Computed values

Task: estimate the PBEsol result for Ba1 Mg1 O1 Po1 [P6_3mc].
Answer: calculated Eg^dir 1.737 eV

Q: What does optB88-vdW give for KNbO3 [Amm2] (+0.8% biaxial strain in the (010) plane)?
A: The calculated Eg^dir is 2.813 eV.